Computed values

| Compound | Symmetry | Method | Result |
|---|---|---|---|
| SnHfCl₆ | P3̄1c, #163 | r2SCAN+rVV10 | hafnium 5d occupation number per atom 2.4; tin 5s occupation number per atom 2.0; DOS-weighted average of E − E_VBM over occupied Sn 5s states -4.23 eV; tin 5p occupation number per atom 1.3; chlorine 3p occupation number per atom 5.4; DOS-weighted average of E − E_VBM over occupied Cl 3p states -2.59 eV |
| Li₂MnFeB₂O₆ | Cc, #9 | r2SCAN+U | manganese 3d occupation number per atom 5.2; DOS-weighted average of E − E_VBM over occupied Mn 3d states -2.55 eV; iron 3d occupation number per atom 6.2; DOS-weighted average of E − E_VBM over occupied Fe 3d states -3.27 eV; boron 2p occupation number per atom 1.0; DOS-weighted average of E − E_VBM over occupied B 2p states -5.97 eV |
| Mn₃NaRb₄Br₁₂ | Im3̄m, #229 | r2SCAN+U+rVV10 | rubidium 4p occupation number per atom 6.0; occupied Rb 4p band centre relative to EF -9.94 eV; manganese 3d occupation number per atom 5.2; occupied Mn 3d band centre relative to EF -3.88 eV; bromine 4p occupation number per atom 5.6; occupied Br 4p band centre relative to EF -1.99 eV |
| Bi₈AgBa₄ | Pmm2, #25 | r2SCAN+rVV10 | barium 5p occupation number per atom 6.0; occupied Ba 5p band centre relative to EF -13.93 eV; silver 4d occupation number per atom 9.8; occupied Ag 4d band centre relative to EF -5.18 eV; bismuth 6s occupation number per atom 1.9; occupied Bi 6s band centre relative to EF -10.72 eV |
| C₁₂H₁₃BN₈ | P2₁, #4 | r2SCAN+rVV10 | nitrogen 2p occupation number per atom 3.6; DOS-weighted average of E − E_VBM over occupied N 2p states -4.91 eV |
| Ru₂Lu₃Ge₃ | Cmcm, #63 | r²SCAN | germanium 4s occupation number per atom 1.3; occupied Ge 4s band centre relative to EF -9.13 eV; germanium 4p occupation number per atom 2.9; occupied Ge 4p band centre relative to EF -3.19 eV |
| Rh₃VLa₂As₄ | P4̄m2, #115 | r²SCAN | rhodium 4d occupation number per atom 8.3; occupied Rh 4d band centre relative to EF -2.79 eV; arsenic 4s occupation number per atom 1.5; occupied As 4s band centre relative to EF -11.71 eV; arsenic 4p occupation number per atom 3.5; occupied As 4p band centre relative to EF -3.99 eV |
| SnGeSe3 | P21/c | r2SCAN+rVV10 | tin 5s occupation number per atom 1.9; DOS-weighted average of E − E_VBM over occupied Sn 5s states -5.37 eV; tin 5p occupation number per atom 1.7; germanium 4s occupation number per atom 1.3; DOS-weighted average of E − E_VBM over occupied Ge 4s states -9.81 eV; germanium 4p occupation number per atom 2.2 |
| C₆H₄N₄O₂Zn | P2₁2₁2₁, #19 | r2SCAN+rVV10 | nitrogen 2p occupation number per atom 3.4; DOS-weighted average of E − E_VBM over occupied N 2p states -4.50 eV; hydrogen 1s occupation number per atom 0.7; DOS-weighted average of E − E_VBM over occupied H 1s states -5.94 eV |
| Ga₂Fe₂V₃ | R3̄m, #166 | r²SCAN | gallium 4p occupation number per atom 2.7; occupied Ga 4p band centre relative to EF -3.64 eV |
| Ca3LaY2Te6 | C2/m | r2SCAN+rVV10 | lanthanum 5d occupation number per atom 2.3; lanthanum 4f occupation number per atom 0.2; occupied La 4f band centre relative to EF -2.58 eV; yttrium 4d occupation number per atom 2.2; tellurium 5s occupation number per atom 1.7; occupied Te 5s band centre relative to EF -12.52 eV |
| GeIrS | P21/c | r²SCAN | germanium 4s occupation number per atom 1.5; DOS-weighted average of E − E_VBM over occupied Ge 4s states -8.58 eV; germanium 4p occupation number per atom 2.5; DOS-weighted average of E − E_VBM over occupied Ge 4p states -3.73 eV; iridium 5d occupation number per atom 7.9; DOS-weighted average of E − E_VBM over occupied Ir 5d states -2.99 eV |